With DFT (PBEsol), we obtain for YCu2BiO2Se2 (Cmm2) (Cmm2 order) a mean electron effective mass of 0.49 electron masses.
Calculations on FeNi5 (P4/mmm) (+3% biaxial strain in the (001) plane) with DFT-LDA yield a density of states within about 0.2 eV of the Fermi level of 1.403 states/eV per atom, a spin polarisation near the Fermi level of -69.89 % and a largest spin moment on one atom of 2.513 μB.